{"compound": "Ti4MoC4", "space_group": "I4/m", "method": "r2SCAN", "volume [Å³/atom]": 11.2}